Calculated properties

compound, symmetry, system, method, remark, result
NH2O⁻-induced Ge–Ge cleavage of Ge(OH)3-GeH3 in water (cluster model for Ge), -, "3 further explicit waters, etchant at 1 mol/L, associative path", ωB97M-V/C-PCM//B3LYP-D4, this method missed its lab check, "G_rel of the reactant complex (RC) at 25 °C, with the infinitely separated reactants set to zero -20.9 kJ mol⁻¹; ΔG‡(TS1) vs. separated reactants (Ge–O formation, 25 °C) 5.3 kJ mol⁻¹; Gibbs free energy of the first intermediate (adduct) relative to the separated reactants at 25 °C -15.8 kJ mol⁻¹; free energy of the second transition state (Ge–Ge bond breaking) with respect to the isolated reactants at 25 °C 47.3 kJ mol⁻¹; G(INT2) − G(separated reactants) at 25 °C (bond broken, new group on the center) 34.3 kJ mol⁻¹; G(TS3, H transfer) − G(isolated reactants) at 25 °C 53.5 kJ mol⁻¹"
cadmium-doped InSb (F-43m) with a dopant concentration of 2.3×10²⁰ atoms/cm³ (1.56% of the indium replaced), -, "periodic array of neutral dopants, at the undoped r2SCAN+rVV10 lattice, no spin-orbit coupling", TASK on r2SCAN geometries, not checked against measurements, hole–dopant scattering potential (rms matrix element × cell volume) for states 0.42 Å⁻¹ apart and 0.18 eV from the band edge 57 eV Å³
MoO2I2 adsorbed on Mo(321) precovered with 7.2 CH3 per nm², -, 1.11 nm² cell, rev-vdW-DF2, "this method missed its lab check on clean surfaces; the layer rearranges into a higher form than its reference, and a lower one may exist; it may split as it lands; the search may have missed a lower arrangement of the layer", change in E_ads with respect to the pristine surface (positive = less strongly bound) 3.27 eV
Ge, Fd-3m, "interstitial F at the 90° Shockley partial, Burgers vector 1/6⟨112⟩, line along ⟨110⟩, glide plane (111), core structure: glide set, with the single-period reconstruction, one defect per 16.1 Å of line", DFT-r2SCAN, -, "nearest-neighbor distance of F at the dislocation core, charge state -1 1.99 Å; net atomic charge of F at the dislocation core from Löwdin population analysis, charge state -1 -0.55 e; separation between the most favourable binding site and the centre of the dislocation core in charge state -1 1.2 Å; excess Voronoi volume, in the undecorated dislocation core, of the lowest-energy site for defect charge -1 2.5 %"
clean Cu(111) surface, -, "C atom (in a molecule with no bond to the surface; bonded to H and 2 C; one of 6 alike) of intact adsorbed benzene, coverage 1.14 per nm²", r2SCAN ΔSCF on r2SCAN+rVV10 geometries, "not checked against measurements; a charge-transfer final state, so the main line may lie higher", "core-level C 1s binding-energy shift (relative to C bonded to H and 2 C in gaseous C6H6, after adding the adsorbate-free surface's work function) -1.00 eV; final-state (screening) part of the C 1s shift (relative to C bonded to H and 2 C in gaseous C6H6, after adding the adsorbate-free surface's work function) -2.62 eV"
wurtzite-structure AlN containing 16.7 at.% magnesium and 16.7 at.% hafnium relative to total cations, -, "(0001) film at +2% biaxial strain, one quasi-random Al32Mg8Hf8N48 cell, uniform polarization reversal through the layered hexagonal structure", DFT-PBEsol, the same calculation in r2SCAN+rVV10 missed its lab check; real films switch at far lower fields, "forward intrinsic coercive field (maximum-slope estimate from the switching path) 12.8 MV/cm; Ec,int from the path's maximum slope, backward direction 12.3 MV/cm"
SnS-type SnSiSeTe monolayer with Si and Te on top and Sn and Se on the bottom, -, relaxed from a polar start, DFT-r2SCAN, not checked against measurements; another form is lower than the polar one, lattice constant along the armchair (AC) axis 4.623 Å; zigzag-direction cell parameter 4.079 Å; separation of the two outermost atomic planes 2.84 Å; polar displacement of the metal atoms along the armchair direction 0.468 Å; electrostatic potential difference (top vacuum minus bottom vacuum) -0.618 V
an O vacancy with added H near the interface of amorphous ZrO2 on amorphous Al2O3, -, 0.1 Å into the amorphous Al2O3 from interface 1, HISS, one site in one model; includes a wider rearrangement of the stack; not checked against measurements, "hydrogen binding energy (positive when bound, relative to the free atom) for a charge-conserving reaction at q = -1 2.54 eV; binding energy of H relative to a free H atom (positive if bound), Fermi level at the CBM of amorphous ZrO2 2.54 eV"